According to PBE, Li2S4Zn3 (P-43m, no. 215) has a crystal density of 3.29 g/cm^3, an energy relative to competing phases of 30 meV atom⁻¹ and a cohesive energy E_c of 3.06 eV per atom.